Zn₅CdO₆ in #156, -1% biaxial strain in the (0001) plane; DFT (LDA) (remark: doubtful: the gap is so narrow that the bands may be crossed or inverted); calculated band gap Eg 0.1 eV